DFT-PBEsol gives ordered Mg₀.₂₅Cd₀.₂₅Zn₀.₅Se in Cm a bulk elastic modulus of 57 GPa.